CaHgO2 (R-3m, rhombohedral), calculated at 300 K / r²SCAN / cubic-to-harmonic force ratio in percent at classical thermal displacements 19 / percentage contribution of four-phonon processes to the scattering of heat-carrying phonons 6 / Wigner coherence term as a percentage of total κ_L 1
ZnCoSnO4 (Imma, orthorhombic), calculated at 300 K / r²SCAN+U / cubic-to-harmonic force ratio in percent at classical thermal displacements 16 / percentage contribution of four-phonon processes to the scattering of heat-carrying phonons 4 / Wigner coherence term as a percentage of total κ_L 2